At the DFT-r2SCAN level, YPt8P2 in C2/m shows a second-order elastic constant C46 of 0.7 GPa.